Computed values

HSE06 predicts that rhombohedral Al8Ta3Y in #160 has an energy of formation of -0.29 eV per atom. Stillinger-Weber (force field) predicts that tetragonal ZnCd4Se5 in #119 (remark: without LO-TO splitting) has a top optical phonon of 306 cm⁻¹. optB88-vdW gives tetragonal LaOBr in #129 (P = 0.5 GPa) a lowest optical phonon at the zone centre (negative if imaginary) of 97.89 cm⁻¹. PBEsol predicts that orthorhombic CdMgAs4 in #22 has a transverse speed of sound in a polycrystal of 1.875 km/s and an elastic Debye temperature of 216.1 K. PET-OMat-S+D3(BJ) (machine-learned potential) gives rhombohedral GaIn3Se2S2 in #160 (P = 6 GPa) (remark: without LO-TO splitting) a top optical phonon of 317 cm⁻¹. PBEsol predicts that trigonal Y2O2Te in #164 has a volume of 18.4 Å³ per atom. r²SCAN gives cubic GaTa6Si in #200 a volume of 16.9 Å³ per atom. SevenNet-0 (machine-learned potential) predicts that Ca3PIBr2 in P4/mmm (remark: without LO-TO splitting) has a top optical phonon of 216 cm⁻¹. TM gives Ca2AlNbO6 in Fm-3m a volume of 11.3 Å³ per atom. SCAN+rVV10 predicts that orthorhombic CdZnLi2Rb2Se4 in #21 has a hole mass (harmonic mean over directions) of 0.686 m_e. evGW@r2SCAN predicts that tetragonal AlP in #136 (+3% biaxial strain parallel to (100), zero out-of-plane strain) has a calculated band gap of 2.78 eV. As measured, unstrained AlP (F-43m) has a band gap of 2.52 eV. r²SCAN predicts that Sb2O2Se in I4/mmm (remark: doubtful: the gap is so narrow that the bands may be inverted) has a mean electron mass of 0.20 electron masses.